DFT results

crystal & space group & case & functional & density of states within about 0.4 eV of the Fermi level [states/eV per atom] \\
\hline
orthorhombic InAl2Y6Mg3 & Immm & shear strain of +3% between the [010] and [001] directions & WC & 0.651 \\
orthorhombic SnCdCu2Se2Te2 & Fmm2 & - & BEEF-vdW & 0.206 \\
tetragonal Bi4Sc7Zr & I-42m & lattice fixed to that of ZrSc7Sb4 & DFT-r2SCAN & 0.789 \\
monoclinic Al2RhRu2Nb & P2/m & - & rev-vdW-DF2 & 0.270 \\